Calculated properties

Fe2HfSnO6 in P1 by r²SCAN+U -> 5p orbital population per Sn atom (occupied states) 0.9, VBM-referenced center of mass of the occupied Sn 5p partial DOS -5.82 eV, 2p orbital population per O atom (occupied states) 5.1, VBM-referenced center of mass of the occupied O 2p partial DOS -4.14 eV
Ni2SiAs in Pbca by r²SCAN -> orbital-resolved DOS at EF for Ni 3d (eV⁻¹ per Ni atom) 0.38, orbital-resolved DOS at EF for Si 3p (eV⁻¹ per Si atom) 0.22, orbital-resolved DOS at EF for As 4s (eV⁻¹ per As atom) 0.050, orbital-resolved DOS at EF for As 4p (eV⁻¹ per As atom) 0.28
Br4FeTl in I41/amd by r²SCAN+U+rVV10 -> formation energy per atom -0.73 eV/atom
NaTl2PuI6 in R3 by r²SCAN+rVV10 -> formation energy relative to the convex hull 26 meV per atom, energy of cohesion 2.95 eV/atom, D_calc 5.59 g cm⁻³, spin-orbit-corrected formation energy per atom -1.069 eV/atom
Ca2Ru3CuGe4 in P-4m2, 99Ru Mössbauer spectrum by r²SCAN -> average isomer shift relative to Ru metal -0.44 mm/s
AlBa2InSe5 in Cmc21 by r²SCAN+rVV10 -> density of states effective mass for electrons 0.35 m0, effective density of states at the conduction band edge at 300 K 5.1e+18 cm^-3, energy separation to the next conduction band 0.32 eV, hole effective mass mp* 1.4 m0, density-of-states mass md* for holes 1.6 m0, effective density of states in the valence band at 300 K 5.1e+19 cm^-3
NiAuS2 in P63/mmc by r²SCAN -> Fermi-level density of states 0.38 per eV per atom
AsBa2Bi2In2 in C2/m by r²SCAN+rVV10 -> abs. cross section per particle volume (small sphere in water, 400–700 nm) 21 μm²/μm³, abs. cross section per particle volume (small sphere in water, 700–1350 nm) 5.4 μm²/μm³
P2SnTe3Y6 in C2/m by r²SCAN+rVV10 -> Fermi-level density of states 0.36 per eV per atom
CNSi2V4 in P-3m1 by r²SCAN -> optical reflectivity R at 450 nm 45 %, optical reflectivity R at 550 nm 51 %, optical reflectivity R at 633 nm 53 %, optical reflectivity R at 650 nm 55 %
C3Cr2Th2 in C2/m by r²SCAN -> centre of gravity of the occupied C 2p states with respect to the Fermi energy -3.20 eV
AlAu6In in C2/m by r²SCAN -> intraband plasma frequency 7.25 eV, rms electron group velocity at EF 10.7 ×10⁵ m/s, ρ0 × λ 10.5 ×10⁻¹⁶ Ω m², smallest intraband plasma frequency 6.60 eV, highest plasma frequency ωp in any direction 7.71 eV, resistivity scaling figure of merit ρλ for the best axis 9.52 ×10⁻¹⁶ Ω m²
CeO12Rb2U3 in R-3m by r²SCAN -> formation energy per atom -3.15 eV/atom
N8Ru3Sr8 in C2/m by HSE06 -> maximum absolute local magnetic moment on Ru (atomic-sphere integration) 0.42 μB, maximum absolute local magnetic moment on N (atomic-sphere integration) 0.14 μB
C16H13BrO2 in P21 by r²SCAN+rVV10 -> main component Vzz of the EFG tensor at Br 76.5 ×10²¹ V/m², asymmetry parameter η of the Br EFG tensor 0.17, magnitude of the Br quadrupole coupling constant 571 MHz, highest Br NQR frequency 287 MHz
SSeTlY in P-6m2 by r²SCAN+rVV10 -> average electron effective mass 0.69 m0